Within r²SCAN, H at a vacancy trap on the Mo sublattice of Mo2C (Pbcn) (3 Mo and 1 C around the hydrogen atom) is found to have a H LVM energy (lowest of 3 modes, fixed host) of 76 meV, a H LVM energy (middle of 3 modes, fixed host) of 102 meV and a ħω_max of the three H modes (fixed host) of 190 meV.
Interstitial H in W2C (P-31m) (ground-state configuration, H adjacent to 6 W and 2 C) was studied in r²SCAN, where its H LVM energy (lowest of 3 modes, fixed host) equals 40 meV, its H LVM energy (middle of 3 modes, fixed host) equals 40 meV and its ħω_max of the three H modes (fixed host) equals 131 meV.